First-principles data

Compound	Symmetry	System	measured	Method	Result
GeSiC2	P3m1	-	-	PET-OMat-S (machine-learned potential)	average volume per atom 11.3 Å³/atom
GeS2	P42/nmc	-	-	GW (G0W0 from LDA)	calculated smallest valence-to-conduction band gap at the same k-point 2.237 eV
BaZnSe2	P3m1	at 1 GPa	-	PBEsol+D3	average volume per atom 30.2 Å³/atom
Sn2S3Se	P3m1	+2% (0001) biaxial strain	-	PBE0@PBE	calculated smallest valence-to-conduction band gap at the same k-point 2.435 eV
LuV10Mn2	Cmcm	-	-	PBE	unit-cell edge length a 8.981 Å; lattice parameter b 9.992 Å; lattice parameter c 8.354 Å
AlInGa6As8	I-42m	under uniaxial strain of +0.5% in the [100] direction	-	LDA	directionally averaged hole effective mass (harmonic mean) 0.082 m_0; ΔE vs. the undeformed cell 0.119 meV atom⁻¹; uniaxial stress (+ tensile, − compressive) 0.386 GPa
wurtzite InSb	-	+3% (11-20) biaxial strain	unstrained InSb (cubic, F-43m): band gap = 0.18 eV (300 K)	WC	calculated E_g 0.00 eV
Mo2RhPt	Pmm2	+1.6% (100) biaxial strain	-	PBEsol	density of states N(E) averaged over approximately E_F ± 0.2 eV 0.919 states/eV per atom; ΔE vs. the undeformed cell 9.060 meV atom⁻¹; average in-plane normal stress (+ tensile, − compressive) 6.066 GPa